Simulation summary

monoclinic Zr₂ZnP in No. 11; DFT-r2SCAN; unscreened plasma energy of free electrons 3.48 eV; least unscreened plasma energy over polarisations 2.23 eV; lowest plasmon 17.62 eV; sunlight absorbed by an opaque piece 49 %; daylight through a 10 nm film 28 %; width of hyperbolic range 0.00 eV
tetragonal Ba₂Ge₂Bi in No. 127; r2SCAN+rVV10; unscreened plasma energy of free electrons 2.91 eV; least unscreened plasma energy over polarisations 2.79 eV; lowest plasmon 11.54 eV; plasmonic quality −ε1/ε2 at 633 nm 0.09; sunlight absorbed by an opaque piece 49 %; daylight through a 10 nm film 29 %
tetragonal Ti₅MoIr₄ in No. 123; DFT-r2SCAN; unscreened plasma energy of free electrons 4.25 eV; least unscreened plasma energy over polarisations 2.15 eV; lowest plasmon 11.39 eV; sunlight absorbed by an opaque piece 41 %; daylight through a 10 nm film 19 %; width of hyperbolic range 0.00 eV
orthorhombic Ca₃Zn₂Sn₃ in No. 63; DFT-r2SCAN; unscreened plasma energy of free electrons 1.65 eV; least unscreened plasma energy over polarisations 1.32 eV; lowest plasmon 12.70 eV; sunlight absorbed by an opaque piece 46 %; daylight through a 10 nm film 17 %; width of hyperbolic range 0.00 eV
monoclinic La₄BiTe₂S in No. 10; r2SCAN+rVV10; unscreened plasma energy of free electrons 2.76 eV; least unscreened plasma energy over polarisations 2.38 eV; lowest plasmon 10.95 eV; sunlight absorbed by an opaque piece 61 %; daylight through a 10 nm film 59 %; width of hyperbolic range 0.00 eV
orthorhombic MoIr₅ in No. 65; DFT-r2SCAN; unscreened plasma energy of free electrons 6.11 eV; least unscreened plasma energy over polarisations 4.99 eV; lowest plasmon 13.78 eV; plasmonic quality −ε1/ε2 at 633 nm 0.33; sunlight absorbed by an opaque piece 26 %; daylight through a 10 nm film 8 %
monoclinic Y₆As₃P₂Se in No. 12; DFT-r2SCAN; unscreened plasma energy of free electrons 3.36 eV; least unscreened plasma energy over polarisations 3.25 eV; lowest plasmon 1.00 eV; width of clear window above plasmon 0.45 eV; sunlight absorbed by an opaque piece 65 %; daylight through a 10 nm film 44 %
rhombohedral Mg₂PtCu₃ in No. 166; DFT-r2SCAN; unscreened plasma energy of free electrons 5.03 eV; least unscreened plasma energy over polarisations 3.59 eV; lowest plasmon 9.86 eV; plasmonic quality −ε1/ε2 at 633 nm 1.2; sunlight absorbed by an opaque piece 29 %; daylight through a 10 nm film 34 %
Nb4GaC2 in Cmcm; DFT-r2SCAN; unscreened plasma energy of free electrons 3.28 eV; least unscreened plasma energy over polarisations 2.55 eV; lowest plasmon 21.37 eV; sunlight absorbed by an opaque piece 44 %; daylight through a 10 nm film 23 %; width of hyperbolic range 0.00 eV
Hf3Pt12In in P4/mmm; DFT-r2SCAN; unscreened plasma energy of free electrons 2.80 eV; least unscreened plasma energy over polarisations 2.74 eV; lowest plasmon 13.31 eV; sunlight absorbed by an opaque piece 44 %; daylight through a 10 nm film 13 %; width of hyperbolic range 0.00 eV
Ag3Au3In2 in Pmmm; DFT-r2SCAN; unscreened plasma energy of free electrons 7.85 eV; least unscreened plasma energy over polarisations 7.69 eV; plasmonic quality −ε1/ε2 at 633 nm 1.7; sunlight absorbed by an opaque piece 18 %; daylight through a 10 nm film 31 %; width of hyperbolic range 0.00 eV
tetragonal Mg₂RhIn in No. 119; DFT-r2SCAN; unscreened plasma energy of free electrons 5.05 eV; least unscreened plasma energy over polarisations 4.11 eV; lowest plasmon 13.55 eV; sunlight absorbed by an opaque piece 46 %; daylight through a 10 nm film 20 %; width of hyperbolic range 0.00 eV